Hg2Mg4SeTe5 in P3m1, +1.6% uniaxial strain along [11-20] by GW (G0W0 from r²SCAN) → theoretical lowest direct band-gap energy E$_{dir}$ 0.747 eV
C$_5$SiTi$_4$W$_2$ in P3m1 by OFR2 (remark: doubtful: it includes the strain energy of another functional's geometry) → E$_f$ -0.31 eV/atom
CuNiZr in I4mm by DFT-PBEsol → elastic Debye temperature θ$_D$ 353.1 K
Cu$_3$Ni in Pm$\bar{3}$m by hybrid DFT (HSE06) → lowest zone-center optical phonon frequency (negative if imaginary) 169.6 cm-1
AgMoPt in I4mm by PET-OMAD-S (machine-learned potential) → B$_0$ 198 GPa
GeMo$_3$SnTi$_3$ in R3 by DFT-PBEsol (remark: doubtful) → phonon resistivity ρ$_{ph}$ perpendicular to c at T = 300 K 172.4 μΩ cm, ρ$_{ph}$(300 K) along c 160.6 μΩ cm, electron-phonon interaction constant lambda 0.787, electron mean free path (EMFP) at 300 K 1.145 nm
KLi$_2$RbSe$_2$ in P4mm by DFT-PBEsol → theoretical lowest direct band-gap energy E$_{dir}$ 2.482 eV
Br$_4$Cl$_3$IPb$_4$ in Cm by r²SCAN+rVV10 → maximum zone-centre phonon frequency ω$_{max}$ of the modelled cell 163.9 cm-1
CsScTe$_2$ in R$\bar{3}$m by B3LYP → theoretical VBM–CBM gap 2.04 eV
Ir$_2$YZn in R3m by optB86b-vdW → theoretical VBM–CBM gap 0.00 eV
L12 FeNi$_3$, -3% uniaxial strain along [110], other dimensions held by hybrid DFT (HSE06) → lowest zone-center optical phonon frequency (negative if imaginary) 217.3 cm-1
Ni$_2$B (dinickel boride) in I4/mcm, -2% biaxial strain in the (001) plane by hybrid DFT (HSE06) (remark: without LO-TO splitting) → ω$_{max}$(Γ) 491 cm-1
Ba$_6$O$_8$Ti in Fm$\bar{3}$m by DFT-PBEsol → elastic constant C$_{44}$ 40.20 GPa, Poisson's ratio (Voigt–Reuss–Hill average) 0.283, polycrystalline longitudinal sound velocity 5.010 km/s, v$_t$ (polycrystal) 2.758 km/s, elastic Debye temperature θ$_D$ 339.6 K
AgCd$_2$InS$_4$ in I$\bar{4}$2m, -1.5% biaxial strain in the (001) plane by HLE16 → one-third of the trace of the high-frequency dielectric tensor 4.543, direction-averaged n(0) 2.131
Au$_2$GaSrZn in I$\bar{4}$m2 by hybrid DFT (HSE06) → theoretical VBM–CBM gap 0.00 eV
KNa2AuSe2 in Pnnm by hybrid DFT (HSE06) (remark: without LO-TO splitting) → ω$_{max}$(Γ) 236 cm-1